| compound | space group | system | method | remark | result |
|---|---|---|---|---|---|
| PtSnTi₂S₈ | No. 10 | -0.5% isotropic strain within the (001) plane | GFN1-xTB (tight binding) | doubtful: it relaxed to a cell whose proportions differ from the given one's by over 8% | volume per atom 16.5 Å³ per atom |
| Ru₂W₃Ta₃ | No. 71 | - | PBEsol | - | ΔE_f -0.03 eV atom⁻¹ |
| CoFeTaTi | No. 216 | - | r2SCAN | - | C12 123.3 GPa; C44 81.89 GPa; maximum local spin moment 1.443 Bohr magnetons; Poisson's ratio (Voigt–Reuss–Hill average) 0.299; polycrystalline P-wave velocity 5.385 km/s; transverse elastic wave velocity in the polycrystal 2.884 km/s |
| CsClF₆ | No. 148 | - | r2SCAN | - | median ħω of optical transitions 7.151 eV |
| Hg₃MgS₄ | No. 160 | +1.6% isotropic strain within the (0001) plane | AM05 | - | volume per atom 25.4 Å³ per atom |
| Al₃AgCu₃ | No. 1 | P1 site ordering, fraction of unlike pairs = 50% | r2SCAN | - | a-axis length 4.620 angstrom; b lattice parameter 4.654 angstrom; c 4.695 angstrom; mass density 6.563 g/cc; average nearest-neighbor distance 2.570 angstrom |
| MnNa₂RbO₄ | No. 82 | constrained to the RbNa₂ReO₄ lattice | HSE06 | - | average nearest-neighbor distance 2.015 angstrom; Mn-site bond length averaged over the 4 nearest neighbours 1.686 angstrom |
| NiCoGeSi₃ | No. 160 | - | HSE06 | without LO-TO splitting | maximum zone-center phonon frequency (no LO-TO splitting) 387 cm⁻¹ |
| WMoV₉ | No. 8 | at a pressure of 1.5 GPa | MACE-MPA-0 (machine-learned potential) | - | volume per atom 13.8 Å³ per atom |
| Rh₂FeTe₄ | No. 2 | - | PBEsol | - | magnetization M 0.00 μB per atom |
| PdRbCsSi₂ | No. 156 | - | HSE12 | - | calculated band-gap energy 1.13 eV |
| Ga4Al2P3As3 | Pm | +2.4% uniaxial strain along [100] | r2SCAN | - | first-shell As bond distance (max.) 2.475 angstrom; average strain perpendicular to the loading direction -0.528 % |
| Ga₄B₃As₇ | No. 160 | -2% isotropic strain within the (0001) plane | HSE06 | - | volume per atom 18.1 Å³ per atom |
| MgLi₂Cl₂Br₂ | No. 65 | - | vdW-DF2 | - | volume per atom 22.5 Å³ per atom |
| Ni₂ZrAs₂ | No. 139 | constrained to the ZrNi₂P₂ lattice | r2SCAN | - | R at 589 nm 55.09 %; refractive index n (λ = 589 nm) 2.948; extinction coefficient k at 589 nm 3.267; refractive index n (λ = 193 nm) 2.443; extinction coefficient k at 193 nm 2.333 |
| Gd3TiO | P-4m2 | on the lattice of Gd3ZrO | r2SCAN | - | electronic DOS in a window of about ±0.4 eV centered on the Fermi energy 0.956 states/eV per atom; spin polarization around the Fermi energy 3.25 %; maximum local spin moment 7.159 Bohr magnetons |